4H-silicon carbide (#186), P_Si–Va_C complex, 4H polytype, charge +2, spin 1/2, on the quasi-cubic site of C and the quasi-cubic site of Si, about C3v symmetry, nucleus: Si with 4 C at 1.88 to 1.89 Å, 4.43 Å from the atom with the most spin, mean of 3 alike | HSE06 (remark: the isotropic part lacks core polarization) | ²⁹Si isotropic hyperfine coupling constant -6.24 MHz | b(²⁹Si) (A∥ = a + 2b) -0.31 MHz
diamond cubic silicon, B_Si–Pt_Si complex, charge 0, spin 1/2, about C3v symmetry, nucleus: Si with 4 Si at 2.35 to 2.40 Å, 3.64 Å from the atom with the most spin, mean of 3 alike | HSE06 (remark: the isotropic part lacks core polarization) | ²⁹Si isotropic hyperfine coupling constant -33.5 MHz | b(²⁹Si) (A∥ = a + 2b) -5.91 MHz
β-silicon nitride (#176), O_N–P_Si complex, charge -1, spin 1/2, on the N site with 3 Si at a mean 1.73 Å, about C1 symmetry, nucleus: Si with 4 N at 1.72 to 1.74 Å, 2.58 Å from the atom with the most spin | HSE06 (remark: this charge is never the stable one; the isotropic part lacks core polarization) | ²⁹Si isotropic hyperfine coupling constant -10.0 MHz | b(²⁹Si) (A∥ = a + 2b) -2.13 MHz
alpha-quartz silicon dioxide, Sc_Si, charge 0, spin 1/2, about C1 symmetry, nucleus: Si with 4 O at 1.59 to 1.63 Å, 4.18 Å from the atom with the most spin | HSE06 (remark: HSE06, which gave the structure, may spread the hole too far; the isotropic part lacks core polarization) | ²⁹Si isotropic hyperfine coupling constant 3.77 MHz | b(²⁹Si) (A∥ = a + 2b) -0.38 MHz
sinoite (disilicon dinitride oxide), Fe_Si, charge 0, spin 2, about C1 symmetry, nucleus: Si with 1 O at 1.62 Å and 3 N at 1.72 to 1.73 Å, 3.14 Å from the atom with the most spin | HSE06 (remark: the isotropic part lacks core polarization) | ²⁹Si isotropic hyperfine coupling constant -4.34 MHz | b(²⁹Si) (A∥ = a + 2b) -0.69 MHz